Computed values

| compound | symmetry | theory | result |
|---|---|---|---|
| Y4AuC2S | P-6m2 | r2SCAN | ε_2 at 3 eV excluding the intraband (Drude) term 9.0; ε_2 at 5 eV excluding the intraband (Drude) term 5.3 |
| 2H-NbTe2 | P63/mmc | r2SCAN+rVV10 | ε_2 at 0.5 eV excluding the intraband (Drude) term 17; ε_2 at 0.75 eV excluding the intraband (Drude) term 12; ε_2 at 1 eV excluding the intraband (Drude) term 12; ε_2 at 1.25 eV excluding the intraband (Drude) term 10; ε_2 at 1.5 eV excluding the intraband (Drude) term 6.9; ε_2 at 2 eV excluding the intraband (Drude) term 9.1 |
| Y5PtTe4 | I4/mmm | r2SCAN+rVV10 | ε_2 at 0.5 eV excluding the intraband (Drude) term 48; ε_2 at 0.75 eV excluding the intraband (Drude) term 24; ε_2 at 1 eV excluding the intraband (Drude) term 14; ε_2 at 1.25 eV excluding the intraband (Drude) term 9.0; ε_2 at 1.5 eV excluding the intraband (Drude) term 6.3; ε_2 at 2 eV excluding the intraband (Drude) term 3.7 |
| Sn₂Zn₄Sr₃ | C2/m, No. 12 | r2SCAN | ε_2 at 0.5 eV excluding the intraband (Drude) term 12; ε_2 at 0.75 eV excluding the intraband (Drude) term 15; ε_2 at 1 eV excluding the intraband (Drude) term 25; ε_2 at 1.25 eV excluding the intraband (Drude) term 31; ε_2 at 1.5 eV excluding the intraband (Drude) term 28; ε_2 at 2 eV excluding the intraband (Drude) term 15 |
| Pd₂Sr₂Ge | Fdd2, No. 43 | r2SCAN | ε_2 at 3 eV excluding the intraband (Drude) term 7.8; ε_2 at 5 eV excluding the intraband (Drude) term 4.9 |
| Sr2Ag2Sn | C2/c | r2SCAN | ε_2 at 0.5 eV excluding the intraband (Drude) term 28; ε_2 at 0.75 eV excluding the intraband (Drude) term 41; ε_2 at 1 eV excluding the intraband (Drude) term 39; ε_2 at 1.25 eV excluding the intraband (Drude) term 38; ε_2 at 1.5 eV excluding the intraband (Drude) term 25; ε_2 at 2 eV excluding the intraband (Drude) term 17 |
| Sc3Au2Sn | Cmmm | r2SCAN | ε_2 at 0.5 eV excluding the intraband (Drude) term 60; ε_2 at 0.75 eV excluding the intraband (Drude) term 29; ε_2 at 1 eV excluding the intraband (Drude) term 22; ε_2 at 1.25 eV excluding the intraband (Drude) term 19; ε_2 at 1.5 eV excluding the intraband (Drude) term 16; ε_2 at 2 eV excluding the intraband (Drude) term 13 |
| La3Mg3PdIn2 | P-62m | r2SCAN | ε_2 at 0.5 eV excluding the intraband (Drude) term 69; ε_2 at 0.75 eV excluding the intraband (Drude) term 41; ε_2 at 1 eV excluding the intraband (Drude) term 30; ε_2 at 1.25 eV excluding the intraband (Drude) term 24; ε_2 at 1.5 eV excluding the intraband (Drude) term 23; ε_2 at 2 eV excluding the intraband (Drude) term 21 |
| costibite cobalt antimony sulfide | Pmn2₁, No. 31 | r2SCAN | ε_2 at 3 eV excluding the intraband (Drude) term 16; ε_2 at 5 eV excluding the intraband (Drude) term 11 |
| Sn₂Ru₂LaB | P4/mmm, No. 123 | r2SCAN | ε_2 at 0.5 eV excluding the intraband (Drude) term 33; ε_2 at 0.75 eV excluding the intraband (Drude) term 16; ε_2 at 1 eV excluding the intraband (Drude) term 15; ε_2 at 1.25 eV excluding the intraband (Drude) term 16; ε_2 at 1.5 eV excluding the intraband (Drude) term 16; ε_2 at 2 eV excluding the intraband (Drude) term 13 |
| Ra₄SbBr₄ | C2/m, No. 12 | r2SCAN+rVV10 | ε_2 at 3 eV excluding the intraband (Drude) term 2.9; ε_2 at 5 eV excluding the intraband (Drude) term 2.5 |
| Ga₆Cu₆Mg | Immm, No. 71 | r2SCAN | ε_2 at 3 eV excluding the intraband (Drude) term 13; ε_2 at 5 eV excluding the intraband (Drude) term 5.9 |
| Zn₅Ca₄Ba | P4/mmm, No. 123 | r2SCAN | ε_2 at 0.5 eV excluding the intraband (Drude) term 96; ε_2 at 0.75 eV excluding the intraband (Drude) term 37; ε_2 at 1 eV excluding the intraband (Drude) term 18; ε_2 at 1.25 eV excluding the intraband (Drude) term 9.9; ε_2 at 1.5 eV excluding the intraband (Drude) term 8.0; ε_2 at 2 eV excluding the intraband (Drude) term 9.5 |
| Pd₇GeP₂ | I4/mmm, No. 139 | r2SCAN | ε_2 at 3 eV excluding the intraband (Drude) term 11; ε_2 at 5 eV excluding the intraband (Drude) term 7.7 |
| CoNdSi₂ | Cmcm, No. 63 | r2SCAN | ε_2 at 3 eV excluding the intraband (Drude) term 13; ε_2 at 5 eV excluding the intraband (Drude) term 11 |
| Ca3ZnSc3S8 | R-3m | r2SCAN | ε_2 at 3 eV excluding the intraband (Drude) term 1.7; ε_2 at 5 eV excluding the intraband (Drude) term 5.7 |
| Al₄NiDy | Cmcm, No. 63 | r2SCAN | ε_2 at 3 eV excluding the intraband (Drude) term 18; ε_2 at 5 eV excluding the intraband (Drude) term 8.2 |
| InRhLu | Pnma, No. 62 | r2SCAN | ε_2 at 3 eV excluding the intraband (Drude) term 15; ε_2 at 5 eV excluding the intraband (Drude) term 6.4 |
| Ni₄ScSi₂ | P4₂/mnm, No. 136 | r2SCAN | ε_2 at 0.5 eV excluding the intraband (Drude) term 88; ε_2 at 0.75 eV excluding the intraband (Drude) term 53; ε_2 at 1 eV excluding the intraband (Drude) term 35; ε_2 at 1.25 eV excluding the intraband (Drude) term 30; ε_2 at 1.5 eV excluding the intraband (Drude) term 29; ε_2 at 2 eV excluding the intraband (Drude) term 17 |
| La₈P₃OTe₄ | R-3m, No. 166 | r2SCAN+rVV10 | ε_2 at 3 eV excluding the intraband (Drude) term 5.5; ε_2 at 5 eV excluding the intraband (Drude) term 8.0 |
| Bi2SbTe3 | P-3m1 | r2SCAN+rVV10 | ε_2 at 0.5 eV excluding the intraband (Drude) term 22; ε_2 at 0.75 eV excluding the intraband (Drude) term 25; ε_2 at 1 eV excluding the intraband (Drude) term 28; ε_2 at 1.25 eV excluding the intraband (Drude) term 33; ε_2 at 1.5 eV excluding the intraband (Drude) term 45; ε_2 at 2 eV excluding the intraband (Drude) term 60 |
| Zn₂Pt₄ZrMg | P4/mmm, No. 123 | r2SCAN | ε_2 at 0.5 eV excluding the intraband (Drude) term 46; ε_2 at 0.75 eV excluding the intraband (Drude) term 44; ε_2 at 1 eV excluding the intraband (Drude) term 23; ε_2 at 1.25 eV excluding the intraband (Drude) term 20; ε_2 at 1.5 eV excluding the intraband (Drude) term 22; ε_2 at 2 eV excluding the intraband (Drude) term 16 |
| Zr₅CN₄ | R-3m, No. 166 | r2SCAN | ε_2 at 0.5 eV excluding the intraband (Drude) term 50; ε_2 at 0.75 eV excluding the intraband (Drude) term 11; ε_2 at 1 eV excluding the intraband (Drude) term 4.3; ε_2 at 1.25 eV excluding the intraband (Drude) term 2.2; ε_2 at 1.5 eV excluding the intraband (Drude) term 1.3; ε_2 at 2 eV excluding the intraband (Drude) term 0.89 |
| Ru₂GeSb | Pmc2₁, No. 26 | r2SCAN | ε_2 at 0.5 eV excluding the intraband (Drude) term 6.4; ε_2 at 0.75 eV excluding the intraband (Drude) term 12; ε_2 at 1 eV excluding the intraband (Drude) term 21; ε_2 at 1.25 eV excluding the intraband (Drude) term 16; ε_2 at 1.5 eV excluding the intraband (Drude) term 13; ε_2 at 2 eV excluding the intraband (Drude) term 18 |
| TaRuP | Pnma | r2SCAN | ε_2 at 3 eV excluding the intraband (Drude) term 21; ε_2 at 5 eV excluding the intraband (Drude) term 11 |
| Ca3Ge5 | Cmcm | r2SCAN | ε_2 at 3 eV excluding the intraband (Drude) term 16; ε_2 at 5 eV excluding the intraband (Drude) term 7.2 |
| Pd₂GdGe₂ | I4/mmm, No. 139 | r2SCAN | ε_2 at 3 eV excluding the intraband (Drude) term 9.0; ε_2 at 5 eV excluding the intraband (Drude) term 8.2 |
| Hf3PdPt12 | P4/mmm | r2SCAN | ε_2 at 0.5 eV excluding the intraband (Drude) term 54; ε_2 at 0.75 eV excluding the intraband (Drude) term 35; ε_2 at 1 eV excluding the intraband (Drude) term 32; ε_2 at 1.25 eV excluding the intraband (Drude) term 28; ε_2 at 1.5 eV excluding the intraband (Drude) term 26; ε_2 at 2 eV excluding the intraband (Drude) term 35 |
| Al₃CoSc₄ | P4/mmm, No. 123 | r2SCAN | ε_2 at 3 eV excluding the intraband (Drude) term 16; ε_2 at 5 eV excluding the intraband (Drude) term 6.7 |
| AgRuY₂ | P4/mmm, No. 123 | r2SCAN | ε_2 at 3 eV excluding the intraband (Drude) term 9.2; ε_2 at 5 eV excluding the intraband (Drude) term 7.7 |
| CaYAu3 | Cmcm | r2SCAN | ε_2 at 0.5 eV excluding the intraband (Drude) term 74; ε_2 at 0.75 eV excluding the intraband (Drude) term 43; ε_2 at 1 eV excluding the intraband (Drude) term 29; ε_2 at 1.25 eV excluding the intraband (Drude) term 24; ε_2 at 1.5 eV excluding the intraband (Drude) term 17; ε_2 at 2 eV excluding the intraband (Drude) term 9.3 |
| Al₃Zn₅La₂ | P-4m2, No. 115 | r2SCAN | ε_2 at 0.5 eV excluding the intraband (Drude) term 55; ε_2 at 0.75 eV excluding the intraband (Drude) term 27; ε_2 at 1 eV excluding the intraband (Drude) term 24; ε_2 at 1.25 eV excluding the intraband (Drude) term 31; ε_2 at 1.5 eV excluding the intraband (Drude) term 33; ε_2 at 2 eV excluding the intraband (Drude) term 25 |